Computed values

compound, system, theory, remark, result
amorphous oxide of In and Zn in the atomic ratio 1:2, "O atom (bonded to 1 In and 3 Zn; 3.17 Å from the defect) at interstitial H (charge -1; as a hydroxyl; nearest metals Zn at 2.2 Å, Zn at 2.5 Å, Zn at 2.6 Å, In at 2.8 Å and In at 2.9 Å)", HSE06 on r²SCAN geometries, "such values missed their lab check; a learned potential made the glass; it may ionize in a larger cell; metals trap two of the electrons, and in HSE06 such forms are almost never as stable as charge +1", ¹⁷O NMR quadrupolar coupling parameter C_Q 3.86 MHz
amorphous oxide of In and Ga in the atomic ratio 1:1, "O atom (bonded to 2 In and 2 Ga; 3.42 Å from the defect) at interstitial H (charge +1; as a hydroxyl; nearest metals In at 2.5 Å, Ga at 2.5 Å, Ga at 2.7 Å, Ga at 3.1 Å and Ga at 3.1 Å)", r2SCAN, such values missed their lab check; a learned potential made the glass; includes a lasting rearrangement of the glass, ¹⁷O NMR quadrupolar coupling parameter C_Q 3.25 MHz; η_Q 0.59
amorphous oxide of Ga and Zn in the atomic ratio 1:1, "O atom (bonded to 2 Ga and 2 Zn; to 2 Ga and 1 Zn without the defect; 3.30 Å from the defect) at interstitial H (charge +1; as a hydroxyl; nearest metals Ga at 2.4 Å, Zn at 2.6 Å, Zn at 2.6 Å, Ga at 2.6 Å and Zn at 2.7 Å)", HSE06 on r²SCAN geometries, such values missed their lab check; a learned potential made the glass, ¹⁷O NMR quadrupolar coupling parameter C_Q 3.45 MHz
amorphous oxide of In and Ga in the atomic ratio 3:1, "O atom (bonded to 3 In at 2.04 to 2.15 Å) (the higher in coupling of 2 such), sample 6, generated by quenching, no defect introduced", r²SCAN with semicore states, such values missed their lab check; a learned potential made the glass, ¹⁷O NMR quadrupolar coupling parameter C_Q 5.79 MHz
amorphous oxide of In and Ga in the atomic ratio 1:5, "O atom (bonded to 1 In and 2 Ga; 3.64 Å from the defect) at interstitial H (charge -1; as H on metal; nearest metals Ga at 1.6 Å, Ga at 2.9 Å, In at 3.4 Å, In at 3.4 Å and Ga at 3.5 Å)", LAK on r²SCAN geometries, such values missed their lab check; a learned potential made the glass; usually not the lowest form at this charge, ¹⁷O NMR quadrupolar coupling parameter C_Q 5.06 MHz
amorphous indium gallium zinc oxide with an atomic ratio of In:Ga:Zn = 5:1:6, "O atom (bonded to 2 In and 1 Zn; to 3 In and 1 Zn without the defect; 2.69 Å from the defect) at an O vacancy holding one H (charge +1; as H on metal; the missing O was bonded to 2 In and 1 Ga; nearest metals Ga at 1.8 Å, In at 2.5 Å, In at 2.5 Å, Zn at 3.2 Å and In at 3.6 Å)", r2SCAN, such values missed their lab check; a learned potential made the glass, ¹⁷O NMR quadrupolar coupling parameter C_Q 5.11 MHz; η_Q 0.43
amorphous indium gallium zinc oxide with an atomic ratio of In:Ga:Zn = 1:3:6, "O atom (bonded to 2 In and 2 Zn; 3.31 Å from the defect) at an O vacancy holding one H (charge +1; as H on metal; the missing O was bonded to 3 In and 1 Zn; nearest metals In at 2.2 Å, In at 2.5 Å, Zn at 2.5 Å, In at 2.5 Å and In at 3.0 Å)", r2SCAN, such values missed their lab check; a learned potential made the glass, ¹⁷O NMR quadrupolar coupling parameter C_Q -2.67 MHz; η_Q 0.73
amorphous indium gallium zinc oxide with an atomic ratio of In:Ga:Zn = 2:1:3, "O atom (neighbours Zn at 2.00 Å (which has 4 O), Zn at 2.02 Å (4 O), Zn at 2.07 Å (4 O), In at 2.12 Å (4 O); 2.32 Å from the defect) at an O vacancy (charge +2; the missing O was bonded to 2 In and 1 Zn; nearest metals Zn at 2.1 Å, In at 2.4 Å, In at 2.8 Å, Zn at 3.1 Å and Zn at 3.1 Å)", HSE06 on r²SCAN geometries, such values missed their lab check; a learned potential made the glass; includes a lasting rearrangement of the glass, ¹⁷O NMR quadrupolar coupling parameter C_Q 1.15 MHz; η_Q 0.68
amorphous oxide of Ga and Zn in the atomic ratio 5:1, "O atom (of a hydroxyl; neighbours Ga at 1.85 Å (which has 4 O), Zn at 2.12 Å (4 O); H at 0.982 Å; 0.98 Å from the defect) at interstitial H (charge +1; as a hydroxyl; nearest metals Ga at 2.3 Å, Zn at 2.4 Å, Zn at 2.8 Å, Ga at 3.0 Å and Ga at 3.3 Å)", LAK on r²SCAN geometries, "such values missed their lab check; a learned potential made the glass; the sign means little, as η is near 1", ¹⁷O NMR quadrupolar coupling parameter C_Q 6.38 MHz; η_Q 0.99
amorphous In-Ga-Zn oxide (In:Ga:Zn = 1:2:1), "O atom (bonded to 1 In, 1 Ga and 2 Zn; 2.54 Å from the defect) at an O vacancy holding one H (charge -1; as H on metal; the missing O was bonded to 1 In, 1 Ga and 1 Zn; nearest metals Ga at 1.8 Å, Zn at 2.1 Å, In at 2.6 Å, Zn at 3.0 Å and Ga at 3.2 Å)", r2SCAN, "such values missed their lab check; a learned potential made the glass; it may ionize in a larger cell; metals trap two of the electrons, and in HSE06 such forms are almost never as stable as charge +1; the sign means little, as η is near 1", ¹⁷O NMR quadrupolar coupling parameter C_Q -3.41 MHz; η_Q 0.99
amorphous oxide of In and Zn in the atomic ratio 1:3, "O atom (bonded to 2 In and 2 Zn; 3.14 Å from the defect) at an O vacancy (charge +2; the missing O was bonded to 1 In and 3 Zn; nearest metals Zn at 2.3 Å, In at 2.3 Å, Zn at 2.6 Å, Zn at 2.7 Å and Zn at 2.7 Å)", HSE06 on r²SCAN geometries, "such values missed their lab check; a learned potential made the glass; the sign means little, as η is near 1", ¹⁷O NMR quadrupolar coupling parameter C_Q 1.03 MHz
amorphous In-Zn oxide (In:Zn = 2:1), "O atom (bonded to 2 In and 1 Zn at 1.98 to 2.16 Å), defect-free, quenched sample 4", r²SCAN with semicore states, such values missed their lab check; a learned potential made the glass, ¹⁷O NMR quadrupolar coupling parameter C_Q 5.40 MHz
amorphous In-Ga-Zn oxide (In:Ga:Zn = 2:3:1), "O atom (bonded to 1 In, 2 Ga and 1 Zn; 2.55 Å from the defect) at interstitial H (charge -1; as H on metal; nearest metals In at 2.0 Å, In at 2.0 Å, Ga at 2.6 Å, Zn at 3.2 Å and In at 3.3 Å)", HSE06 on r²SCAN geometries, such values missed their lab check; a learned potential made the glass; usually not the lowest form at this charge, ¹⁷O NMR quadrupolar coupling parameter C_Q 3.58 MHz
amorphous Ga-Zn oxide (Ga:Zn = 2:1), "O atom (bonded to 2 Ga and 1 Zn; 3.33 Å from the defect) at an O vacancy (charge 0; the missing O was bonded to 2 Ga and 1 Zn; nearest metals Ga at 1.6 Å, Zn at 1.8 Å, Ga at 2.3 Å, Ga at 2.5 Å and Zn at 3.4 Å)", r2SCAN, such values missed their lab check; a learned potential made the glass, ¹⁷O NMR quadrupolar coupling parameter C_Q 5.33 MHz; η_Q 0.45
Ga2O3 (amorphous), "O atom (bonded to 3 Ga; 2.62 Å from the defect) at an O vacancy holding two H (charge 0; as two H on metals; the missing O was bonded to 3 Ga; nearest metals Ga at 1.8 Å, Ga at 1.9 Å, Ga at 2.0 Å, Ga at 2.8 Å and Ga at 3.2 Å)", HSE06 on r²SCAN geometries, such values missed their lab check; a learned potential made the glass, ¹⁷O NMR quadrupolar coupling parameter C_Q 5.38 MHz
amorphous indium gallium zinc oxide with an atomic ratio of In:Ga:Zn = 3:1:2, "O atom (bonded to 3 In; 3.06 Å from the defect) at interstitial H (charge +1; as a hydroxyl; nearest metals Ga at 2.3 Å, In at 2.7 Å, In at 2.7 Å, In at 2.9 Å and In at 2.9 Å)", r2SCAN, such values missed their lab check; a learned potential made the glass; includes a lasting rearrangement of the glass, ¹⁷O NMR quadrupolar coupling parameter C_Q 3.04 MHz; η_Q 0.76